DFT results

At the RPBE on r²SCAN geometries level, Coᵢ diffusion in hexagonal Ti₂AlC in #194 shows a transition-state cobalt magnetic moment of 0.69 μ_B. According to LAK with a full core hole on r²SCAN geometries, an O atom (neighbours Ga at 1.84 Å (which has 4 O), Zn at 1.89 Å (3 O), In at 2.09 Å (4 O); 2.82 Å from the defect) at an O vacancy (charge +2; the missing O was bonded to 1 In, 1 Ga and 1 Zn; nearest metals In at 2.3 Å, Zn at 2.4 Å, Ga at 2.7 Å, Zn at 2.9 Å and Zn at 3.5 Å) in a-InGaZnO₄ at a low density of 4.75 g/cm³ (remark: such values missed their lab check; a learned potential made the glass; includes a lasting rearrangement of the glass) has an O K-edge XAS onset shift vs. the same atom in the defect-free structure of 0.19 eV and a shift in the center of gravity of the O K-edge absorption relative to the same atom without the defect of -0.06 eV. According to ωB97M-V//r²SCAN+rVV10, the reaction OH* + Si(nBu)(OH)3 → C4H11O3Si* + H2O (Si(nBu)(OH)3 = butyltrihydroxysilane) on methylated a-SiO₂ (SiOCH model) with 2.8 Si-CH₃ and 1.4 OH per nm² (1.45 nm² surface unit cell) (remark: r2SCAN+rVV10 missed its lab check on barriers; one patch of a glass that a learned potential made; the slab may have a lower form) has an energy barrier with respect to the adsorbed state of 1.55 eV and an apparent activation energy relative to the separated reactants of 0.38 eV. According to rev-vdW-DF2, the band of the wag of NH2 bonded to N (mixed with the N-N stretch of NH2 bonded to N; one mode per cell) at the reacting site after the step N-MoF5* + N2H4 → N-MoF4(NHNH2)* + HF (earlier: MoF6 binds at N-H and loses F as HF; one surface proton had also moved) on (0001) surface of β-Si₃N₄ bearing 6.0 NH₂ and 6.0 NH per square nanometer (1.5 nm² supercell) (remark: not checked against measurements; the product may have lower forms) has an out-of-plane IR intensity per cell of 170 km/mol. According to r²SCAN, In at a substitutional site in cubic Cu in #225 has a relaxation volume in a 216-site supercell of 10.1 Å³, a nearest defect atom–Cu distance of 2.62 Å and a QTAIM charge of the In defect atom of 0.41 e. According to r²SCAN ΔSCF on r²SCAN+rVV10 geometries, a surface Mo atom (bonded to 2 O and 10 Mo, and to C of the adsorbate; 0.9 Å below the adsorbate-free surface's top heavy atom) beside intact adsorbed hexafluoroacetylacetone (enol) on Mo(110) slab with a p(2×1) array of O adatoms in threefold-coordinated hollows (½ monolayer) (surface concentration Γ = 0.89 nm⁻²) (remark: its lab check passed, but had no case like this; at best metastable, as a reacted form is lower) has a Mo 3d5/2 core-level binding energy (CLBE, Fermi-level reference, aligned to one measured peak) of 228.30 eV, a Mo 3d5/2 BE shift from the substrate signal of 0.41 eV, an initial-state part of BE(Mo 3d5/2) − BE(substrate Mo 3d5/2) of 0.51 eV and a relaxation contribution to the Mo 3d5/2 chemical shift with respect to the substrate peak of -0.10 eV. According to r²SCAN, the Lomer edge dislocation in ZnTe in F-43m (Burgers vector 1/2⟨110⟩, line along ⟨110⟩, glide plane (001), lowest core structure found, dipole array with cores 21 Å apart) (remark: not checked against measurements; the crystal between the cell's cores is strongly sheared) has a total dislocation energy per unit length, core plus elastic, averaged over the Te and Zn cores of 0.893 eV/Å, a coefficient of ln(R/rc) in the elastic energy per unit length of 0.354 eV/Å and a volume change per unit dislocation length, Te/Zn core average of 4.9 Å³/Å. According to r²SCAN, an O vacancy near the monoclinic-HfO₂(001)/amorphous-SiO₂ interface (6.0 Å into the amorphous SiO2 from interface 1, total charge 0, reaction: Si-Si + H2O → Si-OH + H-Si) (remark: one path at one site in one model; may include a change elsewhere in the stack; only H's modes are counted; not checked against measurements) has a zero-point energy of the transition state minus that of the reactant state, with hydrogen of -0.149 eV, a zero-point vibrational energy (ZPVE) correction to the forward barrier height, deuterium case of -0.106 eV, a zero-point correction to the reverse barrier with hydrogen of -0.083 eV, a zero-point energy correction to the reverse barrier for deuterium of -0.059 eV, a zero-point energy correction to the reaction energy, with hydrogen of -0.066 eV and a ΔZPE of reaction for D of -0.047 eV. At the LAK ΔSCF on r²SCAN geometries level, an In atom (with a share of the trapped electrons; neighbours O at 2.10, 2.12, 2.29 and 2.55 Å; nearest metal In at 2.84 Å; 2.72 Å from the defect) at interstitial H (charge -1; as a hydroxyl; nearest metals Ga at 2.4 Å, In at 2.6 Å, Zn at 2.7 Å, In at 2.7 Å and In at 2.9 Å) in amorphous In-Ga-Zn-O (In:Ga:Zn = 3:1:2) (remark: not checked against measurements; a learned potential made the glass; metals trap two of the electrons, and in HSE06 such forms are almost never as stable as charge +1; includes a lasting rearrangement of the glass; without the cell's charged background, about 0.2 eV higher per unit of positive charge) shows an In 3d binding energy relative to the average for indium in the defect-free film of -0.10 eV. At the LC-ωPBE-D3(BJ)/SMD//B3LYP-D4 level, the aqueous cleavage of the Ti-O bond of Ti(OH)3-OSi(OH)3 (a cluster model of a silicate of Ti) by HF2⁻ (3 further explicit waters, etchant at 1 mol/L, a path on which the metal first binds the new group) (remark: this method missed its lab check; the metal has fewer neighbors than in many solids, so may react far more easily than its film; the metal may hold too few waters; ωB97M-V's barriers on metals are below measured ones; forms with a further bridge, which can be much lower, were left out) shows an overall free-energy barrier ΔG‡ (25 °C, largest climb from the reactants or any earlier minimum) of 49.4 kJ mol⁻¹ and a common logarithm of the transition-state theory (TST) rate per bond per second in 1 molar etchant at 25 °C of 4.1. According to PBE0-D3(BJ)//ωB97X-D3(BJ), the gas-phase dissociation SnCl(OH) → Sn(OH) + Cl (remark: not checked against measurements) has a BDE at 0 K of 4.14 eV. According to HSE06, interstitial H in amorphous In-Ga-Zn oxide (In:Ga:Zn = 2:2:1) (168-atom sample no. 4, Fermi level at the conduction band minimum, against ½H2) (remark: a learned potential made the glass; not checked against measurements) has a formation energy at the most stable site in charge state +1 of -0.85 eV and a formation energy at the most stable site in charge state -1 (hydride only at charge -1) of 0.44 eV. At the r²SCAN level, a Ga atom (bonded to 4 O; 3.38 Å from the defect) at interstitial H (charge +1; as a hydroxyl; nearest metals In at 2.7 Å, In at 2.7 Å, Ga at 2.8 Å, In at 2.8 Å and In at 2.9 Å) in amorphous In-Ga oxide (In:Ga = 1:1) (remark: such values missed their lab check; a learned potential made the glass; includes a lasting rearrangement of the glass) shows a ⁷¹Ga quadrupolar coupling constant C_Q of 26.3 MHz and an electric field gradient asymmetry parameter of 0.18. According to ωB97X-D3(BJ), the product complex of the gas-phase ligand exchange Ir(acac)(CO)2 + AlH(CH3)2 → IrH(CO)2 + Al(acac)(CH3)2 (singlet; acac: acetylacetonate) has an Ir–O distance (bond broken in the reaction) of 3.51 Å, an iridium-oxygen bond order from Mayer analysis for the bond that the reaction breaks of 0.00, an Al–H distance (bond broken in the reaction) of 3.99 Å, an aluminum-hydrogen bond order from Mayer analysis for the bond that the reaction breaks of 0.00, an Ir-H internuclear distance for the bond formed in going from reactants to products of 1.66 Å and a Mayer bond order of the new Ir–H bond made by the reaction of 0.79. At the r²SCAN with HSE06 band edges + a polaron self-interaction correction level, Ce substituting for In in bixbyite In₂O₃ in #206 (24d Wyckoff site with 6 oxygen neighbors, average site–O distance 2.19 Å) (remark: not checked against measurements) shows a ZPL (h⁺ capture at q = 0) of 2.05 eV, a reorganisation energy λ for hole capture by a centre of charge 0 of 0.63 eV, an average phonon energy for hole capture in charge state 0 of 67 meV, a lower bound on the Huang–Rhys factor S for hole capture in charge state 0 of 9.5, a classical barrier for nonradiative hole capture in charge state 0 of 0.79 eV and an emission FWHM at 300 K for hole capture in charge state 0 of 0.52 eV. At the HSE06 (relaxed in HSE06) level, O interstitial in amorphous In-Zn-O (In:Zn = 5:1) (at a site where it rests at charge 0 as a peroxide ion, with O bonded to Zn at 2.05 Å, In at 2.30 Å, In at 2.37 Å, and O bonded to In at 2.12 Å, In at 2.23 Å, In at 2.39 Å) (remark: a learned potential made the glass; not checked against measurements, and a related check on crystals missed; the RPA puts such levels lower in energy; one site in one model) shows a (0/2-) defect level below the bottom of the conduction band of 0.58 eV. According to rev-vdW-DF2, crystalline SiH₄ (molecular crystal, space group P212121, 4 formula units per primitive cell, hypothetical packing copied from the Ge analogue) (remark: the crystal has an imaginary mode) has a crystal density of 0.815 g/cm³, a smallest lattice constant of 4.523 Å, a second-largest lattice constant of 7.209 Å and a maximum lattice parameter, max(a, b, c) of 8.024 Å. At the r²SCAN+rVV10 level, the reaction Na-O + H2O → Na-OH + H-O of one molecule with one Na-O bond in amorphous Na₂Si₂O₅ network (for one 2.48 Å bond chosen for a low-energy transition state, attacked Na bonded to 4 O, leaving O bonded to 1 Si and 3 Na at 96°, 120° and 121° to that bond) (remark: this method missed its lab check on reaction energies; a learned potential made the glass; other bonds change too; the search is unsure in glasses with a metal; includes a lasting rearrangement of the glass) shows a ΔE_rxn (vs. free molecule + empty glass, negative = favourable) of -0.82 eV. According to r²SCAN+rVV10, a parallel bilayer of MoSi2N4 midway between AbBcBbA BcCaCcB and AbBcBbA CaAbAaC stacking (sites labeled bottom to top, uppercase for anions, carriers induced equally by top and bottom gates, Fermi-Dirac occupations at 300 K, frozen geometry) (remark: not checked against measurements) has an electronic free energy relative to AbBcBbA BcCaCcB stacking with 3×10¹³ electrons per cm² of 12.51 meV per unit cell. According to ωB97M-V//ωB97X-D3(BJ), gaseous Nb(NtBu)H2⁺ (rearranged, cation of: (tert-butylimido)dihydridoniobium) (remark: a ground state's spin is unsure) has a ground-state multiplicity of 3. According to HSE06, As substituting for O in ferroelectric orthorhombic HfO₂ (4a site, nearest neighbours 3 Hf + 1 O, d_avg = 2.21 Å) (remark: a charge may not be stable; the host's gap may be too narrow; not checked against measurements) has a (+/0) defect level above the top of the valence band of 3.30 eV, a (+/0) defect level below the bottom of the conduction band of 2.77 eV, a (0/-) defect level above the top of the valence band of 3.35 eV and a (0/-) defect level below the bottom of the conduction band of 2.72 eV. According to r²SCAN on r²SCAN+rVV10 geometries, an N atom (bonded to H and 2 Si, and to Zr of the surface; donating an H bond to O) of intact adsorbed SiMe3(NHSiMe3) on bare, unpassivated (1̄11) surface of the monoclinic polymorph of ZrO₂ (surface concentration Γ = 0.75 nm⁻²) (remark: at best metastable, as a reacted form is lower) has a Bader atomic charge q(N) in the electronic ground state of -1.97 e, a Bader charge on N in the core-hole state, including the charge of the hole of -1.58 e and a Bader electrons gained by the adsorbate upon core-hole creation (overestimates the charge transfer) of 0.15. According to PBEsol on HSE06 geometries, a carbon–silicon divacancy in 4H-SiC (4H polytype, charge 0, spin 1, on the hexagonal site of Si and the quasi-cubic site of C, about Cs symmetry, nucleus: Si with 4 C at 1.83 to 1.90 Å, 1.83 Å from the atom with the most spin, mean of 2 alike) (remark: the ground state is unsure; the isotropic part lacks core polarization) has an isotropic hyperfine constant a(²⁹Si) of 6.33 MHz and a b(²⁹Si) (A∥ = a + 2b) of -0.34 MHz. According to rev-vdW-DF2, TaCl/Al₃Ta(110) (Al-terminated) has a net adsorbate charge (Bader partitioning of the electron density) of -0.88 e, an adsorption-induced work function change at a coverage of one adsorbate per 1.4 nm² of 0.46 eV and a highest harmonic wavenumber of the adsorbate of 371 cm^-1. According to r²SCAN on r²SCAN+rVV10 geometries, 2H-stacked WS₂ (P63/mmc) in which niobium substitutes for 4.17% of the tungsten atoms (impurity density 7.7×10²⁰ cm⁻³) (layered crystal in bulk form, neutral dopant superlattice, r2SCAN+rVV10 cell parameters of the undoped host, SOC excluded) (remark: not checked against measurements) has a Fermi level position below the valence band maximum of 0.400 eV and a depth of the Fermi level below the CBM of 1.504 eV. At the PBEsol level, Al on Pd's site paired with one Pd vacancy in PdAl in P213 (remark: not checked against measurements) shows a complex binding energy (Pd vacancy and Al on Pd's site, isolated defects minus complex) of 0.09 eV. According to ωB97M-V//ωB97X-D3(BJ), the gas-phase dissociation SiMe2(iBu) → SiMe2 + iBu (remark: not checked against measurements) has a BDE at 0 K of 2.45 eV. According to ωB97M-V//ωB97X-D3(BJ), cleavage of the Ti(NH₂)₂–NH₂ bond in gas-phase Ti(NH₂)₃ (remark: not checked against measurements) has a BDE at 0 K of 4.07 eV. At the LAK on r²SCAN geometries level, an In atom (bonded to 6 O; to 5 O without the defect; 3.76 Å from the defect) at an O vacancy (charge 0; the missing O was bonded to 2 In and 1 Zn; nearest metals In at 1.4 Å, In at 2.1 Å, Zn at 2.2 Å, In at 3.2 Å and Zn at 3.3 Å) in amorphous In-Ga-Zn-O (In:Ga:Zn = 5:1:3) (remark: such values missed their lab check, which had only other elements; a learned potential made the glass) shows a C_Q (e²qQ/h) of ¹¹⁵In of 222 MHz. According to ωB97X-D3(BJ), gaseous Cr(PF3)2⁻ (sextet, anion of: bis(trifluorophosphine)chromium) has a r(Cr-P) (center to ligand) of 2.271 Å and a P–Cr–P angle of 83 degrees. At the ωB97M(2)//PBE0-D3(BJ) level, the gas-phase reaction Hdmpd → dmpd + H (Hdmpd: 2,4-dimethyl-1,3-pentadiene, dmpd: 2,4-dimethylpentadienyl) (remark: not checked against measurements) shows an enthalpy of reaction at 298 K of 354.0 kJ mol⁻¹. At the r²SCAN+rVV10 level, monoclinic Hf₀.₅Zr₀.₅O₂ (P21/c) (epitaxially strained to the (001) plane of the polar phase at -2% biaxial strain, in its own lowest-energy orientation, single Hf₁₆Zr₁₆O₆₄ SQS) (remark: not checked against measurements) shows a ΔE relative to the polar Pca2_1 film of -31.1 meV per formula unit.